Computed values

crystal	space group	method	cell volume per atom [Å^3/atom]
Er10ZrCoNi7Bi11	P1, #1	r²SCAN+rVV10	23
Co2NiPt4Au2	C2/m, #12	r2SCAN	15
Ba8As2Se5	I4/mmm, #139	HSE06+D3	37
Pd6Zn2B	R-3	r2SCAN	14
NbNi4IrCuTe2	C2/m	r2SCAN	16
Zn2NCl	Pna21, #33	r²SCAN+rVV10	16
Cs4NaSnWO3F9	P3m1, #156	r2SCAN	19
Ti3Re2In2	I4/mmm	r2SCAN	18